Calculated properties

Formula, System, Theory, Mean length of the stretching bonds [Å]
β-Si3N4(10-10) functionalized with NH2 at 4.5/nm² and NH at 4.5/nm², "band of the N-H stretch of NH bonded to two Si (5 modes per cell) at the reacting site before the step N-H* + HfCl4 → N-HfCl3* + HCl, in-plane cell area of 1.3 nm²", rev-vdW-DF2, 1.023